Within r2SCAN, the H(i)–O(Se) pair in 2H-tungsten diselenide (P63/mmc) (2H stacking, experimental cell dimensions, defect charge 0, trigonal C3v configuration) is found to have a bond length r(O–H) at the defect centre (72-site cell, one-point Brillouin-zone sampling) of 0.990 Å and a net spin magnetic moment of 1 Bohr magnetons.
A surface O atom (bonded to H and Si, and to Zn of the adsorbate; donating an H bond to O; 1.2 Å below the adsorbate-free surface's top heavy atom) beside the adsorbed product of the step O-H* + O-ZnMe* → (O)2Zn* + CH4 (earlier: ZnMe2 binds at O-H and loses Me as CH4) on amorphous SiO2 with 4.1 OH groups/nm² (adsorbed at a surface density of 0.69 × 10¹⁴ per cm²) was studied in r²SCAN+rVV10 (remark: one small patch, and a learned potential made the glass; the surface is metastable, as it has a lower form; the product may have lower forms), where its bond distance R(O–H) equals 0.99 Å, its bond distance R(O–Si) equals 1.65 Å, its bond length between surface O and adsorbate Zn equals 2.25 Å and its H···acceptor distance of the hydrogen bond donated to O equals 1.60 Å.
A surface O atom (bonded to H and Hf, and to Mo of the adsorbate; accepting an H bond from O; level with the adsorbate-free surface's top heavy atom) beside intact adsorbed MoO2Cl2 on (-111) face of monoclinic-phase HfO2 hydroxylated to 2.3 terminal and 2.3 bridging OH nm⁻² with 2.3 coadsorbed H2O nm⁻² (adsorbed at a surface density of 0.76 × 10¹⁴ per cm²) was studied in r²SCAN+rVV10 (remark: a bond of the surface opens), where its bond distance R(O–H) equals 0.96 Å, its bond distance R(O–Hf) equals 2.24 Å, its bond length between surface O and adsorbate Mo equals 2.25 Å and its d(H···A) of the H-bond accepted from O equals 1.59 Å.
An O atom (bonded to H and C, and to Ru of the surface) of intact adsorbed phenol on bare RuAl(110) (coverage 1.00 per nm²) was studied in r²SCAN+rVV10, where its bond distance R(O–H) equals 0.97 Å, its bond distance R(O–C) equals 1.37 Å, its bond length between adsorbate O and surface Ru equals 2.45 Å and its height h above the top non-H atom of the adsorbate-free slab equals 2.3 Å.